First-principles data

With rev-vdW-DF2, we obtain for atomic H adsorbed on Mo(110) precovered with 1.1 PhEt per nm² (1.75 nm² cell, PhEt: ethylbenzene) a smallest bond length between H of the adsorbate and Mo of the surface of 1.94 Å.